First-principles data

an intermediate of the gas-phase reaction RuCp2 + Si(OH)3(Si(OH)3) → Ru(Si(OH)3)Cp + Si(OH)3(cyclo[CHCHCHCHCH]) (singlet, whose only reacting bonds are the old Ru-C and the new Ru-Si; second reactant: a molecular model of an oxygen vacancy, which is an Si-Si bond; surface modeled: silica) was studied in r²SCAN-D4//ωB97X-D3(BJ) (remark: not checked against measurements), where its enthalpy at 298 K relative to the separated reactants equals -4.5 kJ/mol.

Within CCSD(T)//ωB97X-D3(BJ), dissociative electron ionisation of an isolated PHF₂ molecule into PHF⁺, atomic fluorine and 2 outgoing electrons (remark: not checked against measurements) is found to have a thermochemical threshold energy at 0 K of 14.52 eV.

Within RPBE//r²SCAN+rVV10, the initially clean α-Al₂O₃(0001) surface after adsorption of 0.7 HBr molecules per nm² (simulation cell with a 1.37 nm² cross-section parallel to the surface) is found to have a shift of the vacuum level from the unmodified surface (against the potential deep in the slab) of 0.69 eV.

Within DFT (r2SCAN), Ni_Ta in tantalum disilicide (TaSi₂) [P6₂22] is found to have a relaxation volume (243-site supercell) of -3.9 Å³, a distance from the defect atom to the nearest Si atom of 2.41 Å, a displacement of the Ni defect atom from the center of its site of 0.45 Å and a Bader charge of the Ni defect atom of -0.16 e.

The reaction O-[C5H13O2Si]* + Hf(NMe2)4 → O-Hf(NMe2)3* + [C5H13O2Si]NMe2 (Hf(NMe2)4 = tetrakis(dimethylamido)hafnium) at a full inhibitor layer of trimethoxy(propyl)silane (bound by Si(nPr)(OMe)3 + H* → SiC5H13O2* + CH4O; 2.0 per nm²) on amorphous TiO2 with 4.1 OH per nm² (1.46 nm² cell, gas at 10 Pa) was studied in transition-state theory on r²SCAN+rVV10 (remark: not checked against measurements; from a constrained structure, not a true saddle; one patch of a glass that a learned potential made; with estimated vibrations), where its log10 of the prefactor of the reaction from the adsorbed state in s⁻¹ (250 °C) equals 9.2 and its log10 of the rate constant of the reaction from the adsorbed state in s⁻¹ (250 °C) equals 1.2.

Within r²SCAN+rVV10, monoclinic (P21/c) HfO2 with In on 6.25% of the cation sites and Nb on 6.25% of the cation sites (stress-free, one quasi-random Hf28In2Nb2O64 cell) (remark: not checked against measurements) is found to have a shortest edge of the pseudocubic cell of 5.087 Å, a middle edge of the pseudocubic cell of 5.182 Å and a longest edge of the pseudocubic cell of 5.258 Å.

Within PBEsol on HSE06 geometries, B on Si's site next to interstitial F in alpha-quartz SiO2 [P3221] (charge -1, spin 1/2, about C1 symmetry) is found to have a net spin on all the B atoms of 0.00 electrons, a net spin on all the F atoms of 0.01 electrons, a net spin on all the O atoms of 1.00 electrons and a net spin on all the Si atoms of -0.01 electrons.

aqueous Si–O hydrolysis (cluster: SiF₃-OSi(OH)₃, model for: SiO₂, reagent: H2O, assisting species: H₃PO₄) (plus 3 explicit H2O, etchant conc. 1 M, proceeding associatively) was studied in r²SCAN-D4/SMD//B3LYP-D4 (remark: this method missed its lab check), where its Gibbs energy barrier at 25 °C (largest rise from the reactants or any minimum reached first) equals 35.7 kJ/mol and its log10 of the Eyring rate per bond in s⁻¹ (25 °C, 1 mol/L of etchant) equals 6.5.

the gas-phase ion-pair formation e⁻ + ZrF4(CO) → ZrF3(CO)⁺ + F⁻ + e⁻ was studied in r²SCAN-D4//ωB97X-D3(BJ) (remark: not checked against measurements), where its thermochemical threshold energy at 0 K equals 10.31 eV.

Within rev-vdW-DF2, the reaction Mo(Cp)* → Mo* + (Cp)* on Si-terminated hexagonal MoSi2(10-11) (remark: this method puts whole depositions too far uphill) is found to have a reaction energy (each species adsorbed separately) of 2.17 eV.

The reaction SiHCl3(g) → SiHCl2* + Cl* (dissociative adsorption; SiHCl2 goes to the Sn atom and Cl to the Si atom) at the two atoms of one dimer (bare Si and bare Sn) on H/Si(001)-(2×1), H-covered everywhere but the reaction site (cell cross-section 2.36 nm² parallel to the surface) was studied in rev-vdW-DF2//r²SCAN+rVV10 (remark: r2SCAN+rVV10 missed its lab check on barriers), where its activation barrier (from the adsorbed state) equals 0.48 eV, its transition-state energy (relative to the separated reactants) equals 0.09 eV, its reverse barrier equals 1.73 eV and its overall barrier (largest rise from any state to a later one) equals 0.48 eV.

Within rev-vdW-DF2, an ordered monolayer of the phosphonic acid C11H25O3P (R-PO(OH)2 → RPO3H* + ½ H2, R = undecyl) on bare Cu(111) (3.64 molecules per nm², 1 per cell) (remark: not checked against measurements) is found to have a reaction energy per molecule (from the uncoated surface and the gas, negative if favourable) of -2.14 eV, a reaction energy per area (from the uncoated surface and the gas, negative if favourable) of -7.8 eV/nm² and a work function of the uncoated surface of 5.07 eV.

Within harmonic transition-state theory on RPBE//rev-vdW-DF2, the reaction Si2Cl6* → 2 SiCl3* on Ni-terminated δ-Ni2Si(100) (axes b < a < c) (remark: only an estimate, as no saddle converged) is found to have a log10 of the backward rate constant in s⁻¹ (300 °C, per site at unit coverages) of -8.6 and a log10 of the reaction probability per collision from the gas (300 °C) of -12.3.

Crᵢ in zinc-blende boron monophosphide [F4̄3m] (charge state q = 0) was studied in PBEsol (partly with r²SCAN force constants) + T-matrix and Boltzmann transport (remark: the same calculation in r2SCAN missed its lab check; from a small supercell, whose images affect the defect strongly), where its threshold defect concentration (lowering the lattice thermal conductivity at 300 K by 10%) equals 2.9e+18 cm⁻³ and its threshold defect concentration (lowering the lattice thermal conductivity at 300 K by 50%) equals 4.5e+19 cm⁻³.

Within rev-vdW-DF2, AlH₂(N(CH₃)₂) adsorption on Al-terminated Al₃Ta(110) is found to have a shortest bond from adsorbate Al to surface Al of 2.63 Å, a shortest bond from adsorbate Al to surface Ta of 2.84 Å, a shortest bond from adsorbate N to surface Al of 2.00 Å, a shortest bond from adsorbate H to surface Al of 1.73 Å, a Al-N bond length within the adsorbate of 1.98 Å and a C-N bond length within the adsorbate of 1.48 Å.

An O atom (bonded to 3 Ga; 2.44 Å from the defect) at an O vacancy holding one H (charge +1; as H on metal; the missing O was bonded to 2 In and 2 Ga; nearest metals Ga at 1.8 Å, Ga at 2.2 Å, In at 2.3 Å, In at 2.7 Å and Ga at 3.5 Å) in amorphous In-Ga oxide (In:Ga = 1:2) was studied in DFT (r2SCAN) (remark: such values missed their lab check; a learned potential made the glass; includes a lasting rearrangement of the glass), where its quadrupole coupling C_Q of ¹⁷O equals 3.25 MHz and its field-gradient asymmetry η equals 0.11.

polar Pca2₁ ZrO₂ with cation-site fractions of 6.25% Y and 6.25% Ta ((001) film, -2% biaxial strain, Zr₂₈Y₂Ta₂O₆₄ SQS cell, homogeneous polarization switching with polar and spacer layers interchanged) was studied in r²SCAN+rVV10 (remark: this method missed its lab check; real films switch at far lower fields), where its intrinsic coercive field from the path's steepest slope (forward) equals 10.1 MV/cm and its intrinsic coercive field from the path's steepest slope (backward) equals 10.8 MV/cm.

Within r²SCAN+rVV10, the etch step *RuF4 + *F → RuF5(g) (the Ru is an adatom, and takes F from the terrace) on F-covered Ru(0001) (8.9 F atoms per nm² on the terrace) (simulation cell with a 1.01 nm² cross-section parallel to the surface) is found to have a Ru-F distance at the transition state (a bond that the reaction forms) of 2.59 Å, a Ru-F distance at the transition state (a bond that the reaction breaks, shortest of 3) of 2.22 Å, a Ru-F distance at the transition state (a bond that the reaction breaks, longest of 3) of 3.44 Å and a lower bound on the transition state's imaginary frequency of 135 cm-1.

zinc- and tungsten-codoped wurtzite GaN, with 12.5% and 4.17% of cation sites occupied, respectively (zero stress, one Ga₄₀Zn₆W₂N₄₈ special quasirandom structure (SQS)) was studied in r²SCAN+rVV10, where its density equals 6.334 g/cm³, its effective polar phonon frequency (perpendicular to c) equals 513 cm-1 and its effective polar phonon frequency (along c) equals 476 cm-1.

Within rev-vdW-DF2, SiH₃SiH₂SiH₂/NiSi(010) (Ni/Si-terminated, axis convention b < a < c) is found to have a net Bader charge on the adsorbate of -0.08 e, a work function change on adsorption (one adsorbate per 1.16 nm²) of -0.26 eV and a highest harmonic wavenumber of the adsorbate of 2129 cm-1.

a free-standing (101) film of 6 cation layers cut from polar orthorhombic (Pca21) ZrO2 (polar axis c, with 3 H2O taken up on each face and 1 × (H⁺ taken off on the positive face and H⁺ added on the negative face) per 37 Å² cell) was studied in r²SCAN+rVV10 (remark: not checked against measurements), where its change from the bulk in the spacing between cation layers 1 and 2 (counted from the polarization's positive face) equals -6.7 %, its change from the bulk in the spacing between cation layers 2 and 3 (counted from the polarization's positive face) equals 2.5 %, its change from the bulk in the spacing between cation layers 3 and 4 (counted from the polarization's positive face) equals 0.5 %, its change from the bulk in the spacing between cation layers 4 and 5 (counted from the polarization's positive face) equals -0.8 % and its change from the bulk in the spacing between cation layers 5 and 6 (counted from the polarization's positive face) equals -0.5 %.

Within r²SCAN ΔSCF on HSE06 geometries, a Si atom (bonded to 1 F at 1.60 Å, 1 O at 1.64 Å and 2 Si at 2.35 to 2.37 Å; bonded to the added F; 2.7 Å into the Si from the interface) at a regular Si-Si bond with added 2 F (charge 0; 1.1 Å into the Si from the interface) in a stack of atomistic model 2 of SiO₂ on the (001) surface of silicon (remark: atoms' shifts narrowly missed their lab check; one small model of the interface; the frozen core made Si's shifts 12% too large in test molecules) is found to have a core-level Si 2p binding-energy shift (relative to the same atom without the defect) of 1.00 eV.

Within ωB97X-D3(BJ), the gas-phase oxidative addition of Si₂H₆ to NiCl₂ to form Ni(SiH₃)₂Cl₂ is found to have a Hirshfeld charge on the Ni in the first reactant of 0.41 e, a Si-Si distance (reacting bond in the second reactant) of 2.33 Å, a Si-Si Mayer bond order (reacting bond in the second reactant) of 0.95 and a Hirshfeld charge on the Si at the reaction site in the second reactant of 0.2 e.

β-Ga₂O₃ (C2/m) with 4.17% Al occupancy of the Ga sublattice (N_Al = 1.6×10²¹ cm⁻³) (uncharged dopants in a regular array, each next to 6 oxygen atoms, r2SCAN lattice as before doping, mirror-only site symmetry, SOC ignored) was studied in HSE06 on r²SCAN geometries (remark: not checked against measurements; another form is close in energy, and other methods may prefer it), where its dopant scattering potential for electrons (rms matrix element times cell volume, between states 0.67 Å⁻¹ apart and 1.21 eV from the band edge) equals 22 eV Å³.